[r2SCAN+rVV10] Q³ α-cristobalite SiO2(101) surface (4.9 SiOH nm⁻²), band of the O-H stretch of OH bonded to In (2 modes per cell) at the reacting site before the step In-O-H* + HfCl4 → In-O-HfCl3* + HCl (earlier: InMe3 binds at O-H and loses Me as CH4, then H2O replaces the grafted group's Me with OH, releasing CH4 (twice)), slab model with a cell area of 1.6 nm² (remark: not checked against measurements): out-of-plane IR intensity per cell = 21 km/mol
[r2SCAN+rVV10] hydroxylated m-HfO2(-111) with 2.3 terminal and 2.3 bridging OH groups per nm², band of the O-H stretch of OH bonded to Hf (one mode per cell) at the reacting site before the step O-H* + SiCl4 → O-SiCl3* + HCl, slab model with a cell area of 1.3 nm² (remark: not checked against measurements): out-of-plane IR intensity per cell = 13 km/mol
[PBEsol] (2×1) reconstruction of clean Si(001), band of the bend of OH bonded to Si (mixed with the Si-O stretch of OH bonded to Si; one mode per cell) at the reacting site after the step H2O(g) → OH* + H* (at the two atoms of one dimer (bare Si and bare Ge)), slab model with a cell area of 2.4 nm² (remark: not checked against measurements; the product may have lower forms; rough, from few k-points): in-plane IR intensity per cell (x + y) = 210 km/mol
[rev-vdW-DF2] a-InGaZnO4 (6.9 OH/nm²), band of the Ga-O stretch of OH bonded to Ga (one mode per cell) at the reacting site before the step O-Si(SiCl3)Cl2* + H2O → O-Si(SiCl3)Cl(OH)* + HCl (earlier: Si2Cl6 binds at O-H and loses Cl as HCl; SiCl3 = trichlorosilyl), slab model with a cell area of 1.2 nm² (remark: not checked against measurements; one small patch, and a learned potential made the glass): out-of-plane IR intensity per cell = 14 km/mol